PBE0-D3(BJ)/SMD//B3LYP-D4 predicts that the aqueous cleavage of the B-O bond of BF2-OSi(OH)3 (a cluster model of borosilicate glass) by HF2⁻ with NH4⁺ (3 further explicit waters, etchant at 1 mol/L, its parts already together, associative path) (remark: this method missed its lab check) has a complexation free energy at 25 °C (reactant complex minus separated reactants) of 2.6 kJ/mol, a Gibbs free energy at 25 °C of adduct intermediate Int1 referenced to the infinitely separated reactants of -63.0 kJ/mol, a relative Gibbs energy of TS2 (hydrogen transfer, 25 °C, separated reactants as zero) of -0.8 kJ/mol, a free energy of intermediate 2 (an adduct) with respect to the isolated reactants at 25 °C of -27.1 kJ/mol and a G(product complex) − G(separated reactants) at 25 °C of -74.3 kJ/mol. RPBE//r²SCAN+rVV10 gives the reaction Sn-O-H* + ZrCl4 → Sn-O-ZrCl3* + HCl (next cycle's ligand exchange; following O-H* + SnCl4 → O-SnCl3* + HCl and then O-SnCl3* + H2O → O-SnCl2(OH)* + HCl and then O-SnCl2(OH)* + H2O → O-SnCl(OH)2* + HCl and then O-SnCl(OH)2* + H2O → O-Sn(OH)3* + HCl; the grafted Sn is bonded to one O and one OH of the surface) on (101) surface of α-cristobalite SiO₂ with 4.9 Q³ silanols per nm² (cell area 1.63 nm²) (remark: not checked against measurements; the starting surface has a lower form) a reaction energy after byproduct desorption, relative to the separated reactants of 0.36 eV, a reaction energy from separated reactants to separated products at the most favorable site found of 0.16 eV, a pre-desorption reaction energy E_rxn (vs. separated reactants) of 0.50 eV and a ΔE_des (gaseous product) of -0.14 eV. rev-vdW-DF2 predicts that (CH₃)₃CN-precovered Mo(110) (2.9 (CH₃)₃CN per nm²) with adsorbed HCOO (supercell area of 1.75 nm²) (remark: this method missed its lab check on clean surfaces) has a formation energy taking H₂O(g), CH₄(g) and H₂(g) as reference states of 0.01 eV. PW6B95-D3(BJ)//ωB97X-D3(BJ) gives the gas-phase abstraction Co(Me-amd)2 + H → Co(CH3NC(CH2)NCH3)(Me-amd) + H2 (Me-amd: N,N'-dimethylacetamidinate) (remark: the same calculation in ωB97M-V missed its lab check on activation energies) an activation enthalpy at 298 K (from separated reactants, quintet path) of 24.2 kJ/mol.